Calculations on In incorporated on the Ga sublattice (site 2 of 3) in Ga5AlSb6 (#25) (1 in 10) with HSE06 hybrid DFT yield a substitutional energy of 0.1 eV.